{"compound": "Tl8B2Se6BrCl", "space_group": "R3m", "system": "wavelength: 1550", "method": "at 1550 nm, r2SCAN carried to HSE06's gap by Miller's rule", "largest phase-matched effective d at 1550 nm [pm/V]": 0.00, "phase-matched d²/n³ at 1550 nm [pm²/V²]": 0.00, "powder's d at 1550 nm [pm/V]": 21.07, "largest d for like polarisations at 1550 nm [pm/V]": 26.78}